DFT results

tetragonal Ti$_{4}$MnTe$_{4}$ in I4/m by DFT (r2SCAN) (remark: doubtful: it includes the strain energy of another functional's geometry) → enthalpy of mixing ΔH$_{mix}$ from the I4/m end members Ti$_{5}$Te$_{4}$ and Mn$_{5}$Te$_{4}$ -64.76 meV per atom